Simulation summary

formula, space group, system, method, remark, result
Hf2N (dihafnium nitride), I4_1/amd, -, DFT (PBEsol), without LO-TO splitting, highest-frequency Γ mode without LO–TO splitting 561 cm⁻¹
Ag3Cs2F6Li, C2, -, HISS, -, calculated minimum direct energy gap 4.091 eV
Al2Mg2Se5, P-3m1, -, rev-vdW-DF2, -, average volume per atom 23 Å3/atom
BGa2Ru2Y, P4/mmm, -, HSE06 hybrid DFT, doubtful: it includes the strain energy of another functional's geometry, ΔE_f -0.8 eV/atom
CrRh2, C2/m, -, r2SCAN meta-GGA, -, average volume per atom 14 Å3/atom
Fe2PdPt, P4/mmm, -, DFT (PBEsol), -, ΔE_f -0.1 eV/atom
Mg2Pd2Sc, C2/m, uniaxial [001] strain of -0.8%, r2SCAN meta-GGA, -, softest optical mode frequency at q = 0 (negative if unstable) 81.70 cm⁻¹
La2TeTl, Cmcm, -, PET-MAD-S 1.6 (machine-learned potential), -, ΔE_f -1.2 eV/atom